{"formula": "CoNiSi4", "sg": "P4/nmm", "case": "2 + 2 superlattice", "xc": "PET-MAD-S 1.6 (machine-learned potential)", "volume [Å³/atom]": 12.6}
{"formula": "indium monotelluride", "case": "sheet", "xc": "PBE+D3(BJ)", "lattice constant a [Å]": 4.296, "mean distance to the nearest neighbour [Å]": 2.816, "height between the outermost atoms [Å]": 5.594}
{"formula": "RhCo", "sg": "P4/mmm, No. 123", "case": "superlattice with 1/1 periodicity", "xc": "r2SCAN meta-GGA", "remark": "doubtful: it includes the strain energy of another functional's geometry", "formation energy [eV/atom]": 0.01}
{"formula": "Sn2Pb2S2TeSe", "sg": "Pm, No. 6", "case": "superlattice with 1/1 periodicity", "xc": "mBJ", "hole mass (harmonic mean over directions) [m_e]": 0.155}
{"formula": "NbSSe", "case": "sheet", "xc": "PBE+D3(BJ)", "formation energy [eV/atom]": -0.91}
{"formula": "In2AlNSb2", "sg": "I-4m2", "xc": "DFT-LDA", "volume [Å³/atom]": 25.0}
{"formula": "Zr2Hf2CN3", "sg": "Cm, No. 8", "case": "superlattice with 4/4 periodicity", "xc": "r2SCAN meta-GGA", "density [g/cm³]": 10.24, "mean distance to the nearest neighbour [Å]": 2.264, "lattice constant a [Å]": 10.74, "lattice constant b [Å]": 3.238, "lattice constant c [Å]": 11.24, "β of the conventional cell [°]": 100.0}
{"formula": "PtPdCs4C4", "sg": "P-3m1, No. 164", "case": "superlattice with 1/1 periodicity", "xc": "PET-MAD-S 1.6 (machine-learned potential)", "elastic constant C44 [GPa]": 3.77, "Poisson's ratio (Hill average)": 0.346}
{"formula": "GaSe", "case": "sheet, two layers, turned 180°, Se over a hollow", "xc": "PBE+D3(BJ)", "electron affinity [eV]": 3.98}
{"formula": "PtSe2", "case": "sheet, two layers, turned 180°, Se over Se", "xc": "DFT-LDA", "electron affinity [eV]": 4.72}
{"formula": "BiScSe2Te", "case": "sheet, 2L, twist angle 0°, Te aligned over a subsurface Se atom", "xc": "PBE+D3(BJ)", "binding energy of the two layers [J/m²]": 0.381}
{"formula": "SnCl4", "sg": "P2/c", "xc": "r2SCAN meta-GGA", "remark": "doubtful: it includes the strain energy of another functional's geometry", "formation energy [eV/atom]": -1.10}